Calculated properties

Calculations on p-type carriers in orthorhombic HfInAgS₄ (#74) with r²SCAN with spin–orbit coupling (remark: The undoped crystal's own electrons and holes change the coefficient by 10 μV/K or more up to 10¹⁸ per cm³ at 900 K, and the second set's often at heavier doping and lower temperature too. Those values hang on the gap, and on giving electrons and holes the same relaxation time. r2SCAN usually makes a gap too narrow. HSE06 gives these bands a gap of 1.55 eV) yield a Seebeck coefficient at 600 K and a carrier concentration of 1e+18 cm⁻³ of 708 μV K⁻¹, a Seebeck coefficient at 600 K and a carrier concentration of 1e+19 cm⁻³ of 511 μV K⁻¹, a Seebeck coefficient at 600 K and a carrier concentration of 1e+20 cm⁻³ of 320 μV K⁻¹ and a Seebeck coefficient at 600 K and a carrier concentration of 1e+21 cm⁻³ of 148 μV K⁻¹.
Calculations on orthorhombic Pd₃S (#63) with r2SCAN yield an intraband plasma frequency Ωp of 2.8 eV, an rms Fermi velocity √⟨v_F²⟩ of 0.46 ×10⁶ m/s, a logarithmic average phonon frequency ω_log of 13 meV, a root-mean-square phonon energy ħω_2 weighted by electron–phonon coupling of 19 meV, a λ⟨ω²⟩ of 72 meV² and a phonon energy at 50% of the integrated e-ph coupling strength λ of 13 meV.
Calculations on rhombohedral Al₇Te₁₀ (#155) with r²SCAN+rVV10 and r²SCAN yield a C11 of 42.2 GPa, a C12 of 11.0 GPa, a C13 of 12.7 GPa, a C33 of 59.0 GPa, a C44 of 16.6 GPa and a C14 of -1.6 GPa.
Calculations on α-Sm₂S₃ with r2SCAN yield a maximum phonon wavenumber of 336 cm^-1, a centroid of the phonon DOS of 183 cm^-1, a Debye temperature θD from the average phonon frequency of 350 K, a largest phonon band gap of 0 cm^-1, a ZPE of 34.0 meV per atom and a mass-specific isochoric heat capacity at 298 K of 0.292 J/g·K.
Calculations on monoclinic PtMnAsO₆ (#15) (at 300 kelvin) with r²SCAN+U yield a percentage ratio of third-order to harmonic forces under classical thermal sampling of 13, a four-phonon scattering as a percentage of all scattering of heat-carrying phonons of 2 and a 100 × κC/(κP + κC) of 2.
Calculations on orthorhombic InZnON (#29) with r2SCAN (remark: without LO-TO splitting) yield a highest Γ-point phonon frequency of 599 cm^-1.
Calculations on triclinic W₃V₅O₂₀ (#1) with r²SCAN+U (remark: without LO-TO splitting) yield a highest Γ-point phonon frequency of 969 cm^-1.
Calculations on rhombohedral MnZnCa₃O₆ (#167) with r²SCAN+U yield a root mean square atomic displacement (O, ∥ c, 298 K) of 0.080 angstrom and an O RMS displacement ⊥ c at 298 K of 0.084 angstrom.
Calculations on hexagonal MoW₃Se₄S₄ (#187) with r2SCAN yield an ordinary refractive index of 3.790 and a refractive index nc (E ∥ c) of 2.446.
With HSE06 with spin–orbit coupling, we obtain for conduction electrons in trigonal Ta₄Ba₅O₁₅ (#164) a peak thermoelectric power factor per relaxation time at room temperature for a thermopower magnitude of 100 μV/K or more of 4.2 ×10¹⁰ W/(m K² s).
With r²SCAN+rVV10, we obtain for monoclinic SbBO₃ (#9) a phonon contribution to the Helmholtz free energy (T = 50 K) of 90 meV per atom, a phonon contribution to the Helmholtz free energy (T = 100 K) of 88 meV per atom, a phonon contribution to the Helmholtz free energy (T = 200 K) of 77 meV per atom, a phonon contribution to the Helmholtz free energy (T = 298 K) of 59 meV per atom, a phonon contribution to the Helmholtz free energy (T = 600 K) of -26 meV per atom and a phonon contribution to the Helmholtz free energy (T = 1000 K) of -190 meV per atom.
With r²SCAN+U, we obtain for ordered spinel Fe₅LiO₈ (at 600 kelvin) a cutoff frequency for 50% of the phonon heat transport in 100 nm grains of 76 cm^-1 and a cutoff frequency for 90% of the phonon heat transport in 100 nm grains of 134 cm^-1.
With r²SCAN with spin–orbit coupling, we obtain for conduction electrons in 2H-MoSeS (#186) (remark: The undoped crystal's own electrons and holes change the coefficient by 10 μV/K or more up to 10¹⁸ per cm³ at 900 K, and the second set's often at heavier doping and lower temperature too. Those values hang on the gap, and on giving electrons and holes the same relaxation time. r2SCAN usually makes a gap too narrow. HSE06 gives these bands a gap of 1.35 eV) a Seebeck coefficient at 900 K and a carrier concentration of 1e+18 cm⁻³ of -492 μV K⁻¹, a Seebeck coefficient at 900 K and a carrier concentration of 1e+19 cm⁻³ of -562 μV K⁻¹, a Seebeck coefficient at 900 K and a carrier concentration of 1e+20 cm⁻³ of -370 μV K⁻¹ and a Seebeck coefficient at 900 K and a carrier concentration of 1e+21 cm⁻³ of -183 μV K⁻¹.
Calculations on tetragonal GaPd₂Hf₂Sb (#122) with r2SCAN yield a piezoelectric stress coefficient e33 maximized over crystal orientation of 0.37 C m⁻², a longitudinal piezoelectric d constant maximised over direction of 2.5 pC/N, a largest shear component of the piezoelectric strain tensor of 4.6 pC/N, an absolute value of the hydrostatic piezoelectric charge coefficient of 0.0 pC/N, a maximum longitudinal piezoelectric voltage coefficient of 13.0 mV m/N and a max. coupling kt² of 0.3 %.
Calculations on monoclinic ScYO₂Te (#11) with r2SCAN yield an Y rms displacement from equilibrium along a, ⟨u_a²⟩^(1/2), at 298 K of 0.079 angstrom, an rms displacement of Y along the b axis at 298 K of 0.070 angstrom, a root mean square atomic displacement (Y, ∥ c, 298 K) of 0.071 angstrom, a Sc rms displacement from equilibrium along a, ⟨u_a²⟩^(1/2), at 298 K of 0.084 angstrom, an rms displacement of Sc along the b axis at 298 K of 0.082 angstrom and a root mean square atomic displacement (Sc, ∥ c, 298 K) of 0.072 angstrom.
Calculations on MoPt2-type Pt₂W with PBEsol with spin–orbit coupling yield a Drude plasma frequency in the a direction of 7.9 eV, a plasma energy ħω_p in the b direction of 4.8 eV and an ωp (E ∥ c) of 3.5 eV.
Calculations on conduction electrons in trigonal CuLuS₂ (#156) with HSE06 with spin–orbit coupling yield a Seebeck coefficient at room temperature and a carrier concentration of 1e+18 cm⁻³ of -611 μV K⁻¹, a Seebeck coefficient at room temperature and a carrier concentration of 1e+19 cm⁻³ of -414 μV K⁻¹, a Seebeck coefficient at room temperature and a carrier concentration of 1e+20 cm⁻³ of -226 μV K⁻¹ and a Seebeck coefficient at room temperature and a carrier concentration of 1e+21 cm⁻³ of -87 μV K⁻¹.
With r²SCAN with spin–orbit coupling, we obtain for holes in Pb(OH)I (Pnma) a Seebeck coefficient at 600 K and a carrier concentration of 1e+18 cm⁻³ of 725 μV K⁻¹, a Seebeck coefficient at 600 K and a carrier concentration of 1e+19 cm⁻³ of 527 μV K⁻¹, a Seebeck coefficient at 600 K and a carrier concentration of 1e+20 cm⁻³ of 332 μV K⁻¹ and a Seebeck coefficient at 600 K and a carrier concentration of 1e+21 cm⁻³ of 160 μV K⁻¹.
Calculations on Bi25FeO40 (P23) with HSE06 yield a high-frequency relative permittivity of 5.52, a n of 2.35, a linear birefringence of 0.000, a below-gap reflectance of 0.162 and an optical polarizability of 155 Å³ per formula unit.
With r²SCAN with spin–orbit coupling, we obtain for p-type carriers in rhombohedral CaZn₃C₄O₁₂ (#155) a Seebeck coefficient at room temperature and a carrier concentration of 1e+18 cm⁻³ of 664 μV K⁻¹, a Seebeck coefficient at room temperature and a carrier concentration of 1e+19 cm⁻³ of 467 μV K⁻¹, a Seebeck coefficient at room temperature and a carrier concentration of 1e+20 cm⁻³ of 276 μV K⁻¹ and a Seebeck coefficient at room temperature and a carrier concentration of 1e+21 cm⁻³ of 121 μV K⁻¹.
With r2SCAN, we obtain for orthorhombic Ta₂Sr₂O₇ (#63) a wavenumber shift per unit pressure of the highest-lying mode of 6.6 cm-1/GPa, a Grüneisen parameter of the highest-frequency mode of 1.01, a lowest Grüneisen parameter among modes from 50 cm-1 upward of -0.33 and a bulk modulus B of 134 GPa.
With HSE06 with spin–orbit coupling, we obtain for p-type carriers in orthorhombic AgK₂As (#63) a Seebeck coefficient at room temperature and a carrier concentration of 1e+18 cm⁻³ of 630 μV K⁻¹, a Seebeck coefficient at room temperature and a carrier concentration of 1e+19 cm⁻³ of 434 μV K⁻¹, a Seebeck coefficient at room temperature and a carrier concentration of 1e+20 cm⁻³ of 252 μV K⁻¹ and a Seebeck coefficient at room temperature and a carrier concentration of 1e+21 cm⁻³ of 118 μV K⁻¹.
Calculations on trigonal MgBa₃Si₂O₈ (#147) with r2SCAN (remark: without LO-TO splitting) yield a highest Γ-point phonon frequency of 984 cm^-1.
Calculations on orthorhombic Rb₃CsSe₂ (#26) with r²SCAN+rVV10 yield a Se rms displacement from equilibrium along a, ⟨u_a²⟩^(1/2), at 298 K of 0.161 angstrom, an rms displacement of Se along the b axis at 298 K of 0.160 angstrom and a root mean square atomic displacement (Se, ∥ c, 298 K) of 0.177 angstrom.
With HSE06 with spin–orbit coupling, we obtain for p-type carriers in rhombohedral TiGa₂MgO₆ (#146) a maximum power factor per unit relaxation time (PF/τ) at room temperature of 21 ×10¹⁰ W/(m K² s), a maximum power factor per unit relaxation time (PF/τ) at 600 K of 40 ×10¹⁰ W/(m K² s) and a maximum power factor per unit relaxation time (PF/τ) at 900 K of 44 ×10¹⁰ W/(m K² s).
Calculations on p-type carriers in tetragonal ZnCdGe₂P₄ (#82) with r²SCAN with spin–orbit coupling yield a Seebeck coefficient at 600 K and a carrier concentration of 1e+18 cm⁻³ of 630 μV K⁻¹, a Seebeck coefficient at 600 K and a carrier concentration of 1e+19 cm⁻³ of 433 μV K⁻¹, a Seebeck coefficient at 600 K and a carrier concentration of 1e+20 cm⁻³ of 245 μV K⁻¹ and a Seebeck coefficient at 600 K and a carrier concentration of 1e+21 cm⁻³ of 94 μV K⁻¹.
With r2SCAN, we obtain for monoclinic wolframite NbScO₄ (at 300 kelvin) a frequency below which phonons contribute 50% of κL of 89 cm^-1 and a frequency below which phonons contribute 90% of κL of 276 cm^-1.
Calculations on H-phase AlTi₂N with r2SCAN yield a mean on-site interatomic force constant (IFC) for Ti of 250 N/m, a mean on-site interatomic force constant (IFC) for Al of 110 N/m and a mean on-site interatomic force constant (IFC) for N of 262 N/m.
With r2SCAN, we obtain for monoclinic RbO₃ (#14) an average phonon frequency of the Rb atoms of 77 cm^-1 and an average phonon frequency of the O atoms of 373 cm^-1.
Calculations on monoclinic V₂TiSr₃O₉ (#5) with r²SCAN+U and HSE06 yield a highest polar LO phonon frequency of 826 cm^-1.
With r2SCAN, we obtain for tetragonal GaAgGeS₄ (#82) a highest polar LO phonon frequency of 411 cm^-1.
Calculations on trigonal Al₂Cs₂Sb₂O₇ (#164) (at 300 kelvin) with r2SCAN yield a κ-weighted median phonon group velocity for transport along the most conductive direction of 1.9 km/s and a median relaxation time τ of the heat carriers in the direction of maximum thermal conductivity of 11 ps.